DFT results

LAK on r2SCAN geometries run on amorphous multicomponent oxide with In, Ga and Zn cations in a mole ratio of 2:1:1, O atom (bonded to 2 In, 1 Ga and 1 Zn at 1.88 to 2.21 Å), quenched, defect-free, sample ID 4 (remark: such values missed their lab check; a learned potential made the glass) finished: ¹⁷O quadrupolar coupling constant C_Q = 2.96 MHz
DFT-r2SCAN run on amorphous-phase InGaZnO4, O atom (bonded to 2 In, 1 Ga and 1 Zn; 3.26 Å from the defect) (the higher in coupling of 2 such) at an O vacancy holding two H (charge +2; as one H on metal and a hydroxyl; the missing O was bonded to 1 Ga and 3 Zn; nearest metals Zn at 1.8 Å, Zn at 1.9 Å, Zn at 2.7 Å, Ga at 3.1 Å and In at 3.4 Å) (remark: such values missed their lab check; a learned potential made the glass) finished: ¹⁷O quadrupolar coupling constant C_Q = 2.78 MHz, quadrupolar asymmetry parameter ηQ = 0.39
DFT-r2SCAN run on amorphous Ga2O3, O atom (bonded to 3 Ga; 2.85 Å from the defect) at an O vacancy holding one H (charge -1; as H on metal; the missing O was bonded to 3 Ga; nearest metals Ga at 1.8 Å, Ga at 1.9 Å, Ga at 2.4 Å, Ga at 3.3 Å and Ga at 3.6 Å) (remark: such values missed their lab check; a learned potential made the glass; metals trap two of the electrons, and in HSE06 such forms are almost never as stable as charge +1) finished: ¹⁷O quadrupolar coupling constant C_Q = 5.02 MHz, quadrupolar asymmetry parameter ηQ = 0.57